Computed values

We ran PBEsol on a 5-atom Pd cluster on α-cristobalite SiO2(101) with 4.9 F per nm² (lowest form found, unreacted with the surface) (remark: the same calculation in r2SCAN+rVV10 missed its lab check; an atom lies within the surface) and found that its binding energy per atom against isolated adatoms (positive if bound) is 1.27 eV and its energy to detach one atom as an isolated adatom is 1.75 eV.
We ran r²SCAN+rVV10 on the band of the O-H stretch of weakly hydrogen-bonded OH bonded to two Zn (the higher in wavenumber of 2 such; one mode per cell) at the reacting site before the step O-MoO2Cl* + H2O → O-MoO2(OH)* + HCl (earlier: MoO2Cl2 binds at O-H and loses Cl as HCl) on OH-terminated amorphous InGaZnO$_4$ (6.9 OH nm⁻²) (1.2 nm² supercell) (remark: one small patch, and a learned potential made the glass) and found that its mean length of the stretching bonds is 0.965 Å, its Cartesian force constant between the bond's two atoms (along the bond) is 48.0 eV/Å² and its hydrogen-bond length from H to Cl is 2.57 Å.
When TaF$_5$* → TaF$_4$* + F* on Si-terminated TaSi$_2$(10$\bar{1}$2) with 15.7 Si/nm² preadsorbed (1.53 nm² surface supercell) is calculated with harmonic transition-state theory on RPBE//rev-vdW-DF2 (remark: the surface itself rearranges; the layer rearranges into a lower form than its reference; an adsorbed state may be short-lived; the layer has a lower arrangement that the search missed; the layer is metastable), the log10 of the forward rate constant in s⁻¹ (200 °C) is 10.3, the log10 of the forward rate constant in s⁻¹ (300 °C) is 10.7 and the log10 of the forward rate constant in s⁻¹ (400 °C) is 10.9.
When a Ga atom (neighbours O at 1.86, 1.88, 1.90, 2.00 and 2.15 Å; nearest metal Ga at 2.96 Å; 2.19 Å from the defect) at an O vacancy (charge +2; the missing O was bonded to 3 In and 1 Ga; nearest metals In at 2.0 Å, In at 2.0 Å, Ga at 2.2 Å, In at 2.6 Å and Ga at 3.7 Å) in amorphous ternary oxide containing indium and gallium in a mole ratio of 3 to 1 is calculated with r²SCAN ΔSCF (remark: not checked against measurements; a learned potential made the glass; without the cell's charged background, about 0.2 eV higher per unit of positive charge), the core-level Ga 2p binding-energy shift (relative to its element's mean in the defect-free film) is 0.08 eV.
We ran HISS + transition-state theory with r²SCAN prefactors on H interstitial in amorphous In-W-Zn-O (In:W:Zn = 3:1:2) (155-atom supercell, sample 6) (remark: a learned potential made the glass; the activation energy is too high, to judge by measurements on In-Ga-Zn oxides) and found that its log10 of the defect's diffusivity in cm²/s (charge +1, at 100 °C) is -17.9, its log10 of the defect's diffusivity in cm²/s (charge +1, at 200 °C) is -14.3, its log10 of the defect's diffusivity in cm²/s (charge +1, at 300 °C) is -12.0 and its log10 of the defect's diffusivity in cm²/s (charge +1, at 400 °C) is -10.3.
We ran HSE06 on a substitutional Sc impurity at the Al site neighboring an Al vacancy defect in wurtzite AlN (space group P6$_3$mc) (N↑ − N↓ equivalent to 2 μB at q = +1 and 3 μB at q = 0, higher-lying local minimum at q = 0) (remark: the spin is unsure; may be a broken-symmetry spin state; the pair isn't bound at some charges; such barriers missed their lab check, and real ones can be far lower) and found that its classical capture barrier from the configuration-coordinate curves (hole capture at charge 0) is 0.09 eV and its Marcus capture barrier (hole capture at charge 0) is 0.11 eV.
When a shorted capacitor of polar (Pca21) Hf0.5Zr0.5O2 (001) on Ti-ended TiN(111) and under Ta(110) (8 cation planes thick, ordered alloy, rock-salt TiN and bcc Ta strained to fit the film, abrupt single-domain model, polarization counted from cubic fluorite, polarized away from the top interface) is calculated with spin-polarized r²SCAN+rVV10 on geometries relaxed without spin (remark: the same calculation in HSE06 missed its lab check; the film became distorted at an interface), the electron barrier (interface that the polarization points away from) is 1.04 eV, the electron barrier (interface that the polarization points toward) is 0.38 eV, the hole barrier (interface that the polarization points away from) is 3.53 eV and the hole barrier (interface that the polarization points toward) is 4.19 eV.
When POF$_3$ on Rh(100) is calculated with rev-vdW-DF2 (remark: this method missed its lab check on binding energies), the harmonic free energy of adsorption at 10 Pa (200 °C) is 0.41 eV, the harmonic free energy of adsorption at 10 Pa (300 °C) is 0.67 eV and the harmonic free energy of adsorption at 10 Pa (400 °C) is 0.92 eV.
When an O atom (bonded to 1 In and 2 Ga; 2.50 Å from the defect) at interstitial H (charge -1; as H on metal; nearest metals In at 1.8 Å, Ga at 2.3 Å, Ga at 2.5 Å, In at 3.0 Å and In at 3.1 Å) in amorphous ternary oxide containing indium and gallium in a mole ratio of 1 to 2 is calculated with LAK on r²SCAN geometries (remark: such values missed their lab check; a learned potential made the glass; usually not the lowest form at this charge), the quadrupole coupling C_Q of ¹⁷O is 6.57 MHz.
When gaseous MgCp(NEt2)⁻ (doublet, anion of: (cyclopentadienyl)(diethylamido)magnesium) is calculated with ωB97X-D3(BJ) (remark: the ion is at best metastable), the shortest Mg-C distance (center to ligand) is 2.451 Å, the longest Mg-C distance (center to ligand) is 2.514 Å, the Mg-N distance is 1.983 Å and the Cp-Mg-N angle is 126 degrees.
We ran r2SCAN on a Ga atom (bonded to 4 O; 2.53 Å from the defect) at interstitial H (charge +1; as a hydroxyl; nearest metals Ga at 2.4 Å, Ga at 2.4 Å, Ga at 2.4 Å, Ga at 2.5 Å and Ga at 2.9 Å) in amorphous ternary oxide containing gallium and zinc in a mole ratio of 5 to 1 (remark: not checked against measurements; a learned potential made the glass; without the cell's charged background, about 0.2 eV higher per unit of positive charge; with the core hole its sign may differ) and found that its initial-state Ga 1s binding-energy shift (relative to its element's mean in the defect-free film) is -0.08 eV and its initial-state Ga 1s binding-energy shift (relative to the same atom without the defect) is 0.07 eV.
We ran harmonic transition-state theory on optB88-vdW//rev-vdW-DF2 on the surface reaction SiH$_3$Cl(ads) → SiH$_3$(ads) + Cl(ads) on Co/Si-terminated CoSi(100) with 13.7 Si adatoms per nm² (1.17 nm² surface supercell) (remark: the same calculation in rev-vdW-DF2 missed its lab check on clean surfaces' barriers) and found that its log10 of the forward rate constant in s⁻¹ (200 °C) is 4.4, its log10 of the forward rate constant in s⁻¹ (300 °C) is 5.6, its log10 of the forward rate constant in s⁻¹ (400 °C) is 6.5, its log10 of the backward rate constant in s⁻¹ (300 °C, per site at unit coverages) is -3.9 and its log10 of the reaction probability per collision from the gas (300 °C) is -5.8.